crystal	symmetry	case	theory	remark	result
TaTi3Si2	Fmm2	-	hybrid DFT (HSE06)	doubtful: it includes the strain energy of another functional's geometry	heat of formation -0.75 eV per atom
FeCo₄Pd₂Pt₃	No. 25	at p = 10 GPa	SevenNet-l3i5 (machine-learned potential)	-	atomic volume 12.9 Å^3/atom